When ordered Si₁.₅Ge₀.₅C (space group Cmc2₁) is calculated with PBE+rVV10L, the density of states N(E) averaged over approximately E_F ± 0.4 eV is 0.208 states/eV per atom.
We ran GGA-PBE on La₂NiLiSb₄ (space group P4̄m2) and found that its D_calc is 6.854 g/cm3, its average distance from each atom to its closest neighbor is 2.929 angstrom, its unit cell dimension a is 4.459 angstrom, its unit cell dimension c is 10.12 angstrom and its average distance from the Li site to its 4 nearest neighbors is 2.622 angstrom.
When SnGe₂Se₂Te (space group P3m1) (under uniaxial strain of +1.5% in the [112̄0] direction) is calculated with GGA-PBEsol, the calculated minimum direct band gap is 0.371 eV.
We ran revTPSS on Ag₇In₅ (space group Imm2) (+2.4% strain along [100], no Poisson relaxation) and found that its density of states N(E) averaged over approximately E_F ± 0.4 eV is 0.264 states/eV per atom.
We ran HSE06@PBE on MgZnSnO₄ (space group Imma) (at a pressure of 6 GPa) and found that its calculated band-gap energy is 3.52 eV.
We ran GGA-PBEsol on CaCrF4 (space group I4/mcm) (spins alternating (101) planes) and found that its magnetic moment is 0.00 μ_B/atom.
When ordered AlP₀.₄As₀.₆ (space group R3m) is calculated with GGA-PBEsol, the hole effective mass (harmonic mean over directions) is 0.306 m₀.
When SnWTe₄ (space group P6̄m2) is calculated with optB88-vdW, the calculated band-gap energy is 0.00 eV.
When CoPt₃Ge₄ (space group Pm) (ε_biax = +0.75% in the (001) plane) is calculated with GGA-PBE, the E(ε) − E(0) is 1.163 meV/atom and the mean in-plane normal stress in the tension-positive convention is 1.709 GPa.
We ran GGA-PBE on Mn₆Pt₅Cu (space group Pmmm) (ε_biax = -2.4% in the (010) plane) (remark: doubtful) and found that its mean in-plane normal stress in the tension-positive convention is -2.801 GPa.
We ran r2SCAN+rVV10 on α-AuO₂F₆ (at a pressure of 1.5 GPa) and found that its calculated band-gap energy is 0.00 eV.
When CdHgTe2 (space group P3m1) is calculated with GGA-PBEsol, the D_calc is 6.887 g/cm3, the average distance from each atom to its closest neighbor is 2.810 angstrom, the unit cell dimension a is 4.590 angstrom, the unit cell dimension c is 15.02 angstrom and the average distance from the Te site to its 4 nearest neighbors is 2.812 angstrom.
We ran LDA on Ba₂TaIrO₆ (space group P4/mmm) ((001) biaxial strain, ε_∥ = +4.5%, ε_⊥ = 0) and found that its density of states N(E) averaged over approximately E_F ± 0.2 eV is 0.440 states/eV per atom, its E(ε) − E(0) is 70.50 meV/atom and its mean in-plane normal stress in the tension-positive convention is 16.61 GPa.
When Sn₃Se₄Te₂ (space group P3̄m1) (ε_biax = +2% in the (0001) plane) is calculated with PBEsol+D3(BJ) (remark: doubtful: the k-mesh, or the interpolation on it, may be too coarse), the density of states N(E) averaged over approximately E_F ± 0.2 eV is 0.326 states/eV per atom.
When Co₂Ag₃Cu (space group P2/m) (at a pressure of 4.5 GPa) is calculated with EAM (force field), the mean atomic volume is 14.0 Å3/atom.
We ran GGA-PBE on cubic cesium silver antimony bromide and found that its elastic modulus C44 is 7.07 GPa, its Poisson's ratio (Voigt–Reuss–Hill average) is 0.340, its longitudinal sound velocity v_l (polycrystalline) is 2.664 km s⁻¹, its polycrystalline transverse sound velocity is 1.312 km s⁻¹ and its Debye temperature from elastic constants is 131.9 K.
We ran MACE-MPA-0 (machine-learned potential) on CuGaCr₄S₈ (space group F4̄3m) and found that its heat of formation is -0.69 eV/atom.
When CaTi₂S₄ (space group I4₁/amd) is calculated with GGA-PBEsol, the heat of formation is -1.54 eV/atom.
We ran PBEsol0 on sphalerite zinc selenide ((001) biaxial strain, ε_∥ = +1%, ε_⊥ = 0) and found that its calculated minimum direct band gap is 2.405 eV. Experimentally, unstrained ZnSe (F-43m) has a band gap of 2.7 eV (bulk).
When Fe₂CO (space group R3̄m) (ferromagnetically ordered) is calculated with r²SCAN, the density of states N(E) averaged over approximately E_F ± 0.4 eV is 0.756 states/eV per atom, the spin polarization around the Fermi energy is -74.62 % and the maximum local spin moment is 2.121 μ_B.
We ran r²SCAN on Li₂TiWO₆ (space group Pmm2) (remark: doubtful: it includes the strain energy of another functional's geometry) and found that its heat of formation is -2.55 eV/atom.
When Ga8Se5S3 (space group P3m1) (-3% biaxial strain in the (0001) plane) is calculated with r2SCAN+D3(BJ)-ATM, the calculated band-gap energy is 1.74 eV.
We ran GGA-PBEsol on Mo₂PtNiSi₄ (space group Pm) and found that its D_calc is 8.305 g/cm3, its average distance from each atom to its closest neighbor is 2.331 angstrom, its unit cell dimension a is 5.531 angstrom, its b is 3.461 angstrom, its unit cell dimension c is 5.941 angstrom and its lattice parameter β (conventional cell) is 101.1 degrees.
When ordered YSc₀.₅Al₀.₅N₂ (space group Cm) is calculated with GGA-PBEsol, the hole effective mass (harmonic mean over directions) is 0.610 m₀, the Voigt–Reuss–Hill shear modulus is 102.2 GPa, the Young's modulus (Voigt–Reuss–Hill average) is 256.0 GPa, the Poisson's ratio (Voigt–Reuss–Hill average) is 0.253 and the longitudinal sound velocity v_l (polycrystalline) is 7.737 km s⁻¹.
When NbPtTe₄ (space group P2/m) is calculated with r2SCAN+D3(BJ), the D_calc is 8.172 g/cm3, the average distance from each atom to its closest neighbor is 2.728 angstrom, the unit cell dimension a is 6.019 angstrom, the b is 3.878 angstrom, the unit cell dimension c is 6.950 angstrom and the lattice parameter β (conventional cell) is 90.50 degrees.
When ordered Sn₀.₇₅Ge₀.₂₅O₂ (space group C2/m) (ε_biax = +2% in the (001) plane) is calculated with GGA-PBE, the conduction-band effective mass is 0.15 m₀.
When a 2D sheet of ordered W₀.₅Mo₀.₅Se₂ is calculated with HSE03, the calculated minimum direct band gap is 1.920 eV.
When ordered CuGa₀.₅In₀.₅O₂ (space group P3̄m1) is calculated with vdW-DF-cx, the conduction-band effective mass is 0.42 m₀.
We ran GGA-PBE on Ga₃Li (space group Pm3̄m) (using the Ga₃Ge cell parameters) (remark: doubtful) and found that its density of states N(E) averaged over approximately E_F ± 0.2 eV is 0.454 states/eV per atom and its mean Fermi speed is 10.15 10⁵ m/s.
We ran HSE03 on a 2D sheet of MgNiClBr₃ and found that its maximum local spin moment is 1.587 μ_B.
When K₂PbBr₆ (space group P4/mnc) is calculated with PET-MAD-S 1.6 (machine-learned potential), the lowest optical-branch frequency at the BZ center (negative for an imaginary mode) is 15.34 cm⁻¹.
When La2AlNiO6 (space group P4/mmm) (+1% biaxial strain in the (001) plane) is calculated with r²SCAN, the calculated band-gap energy is 0.00 eV.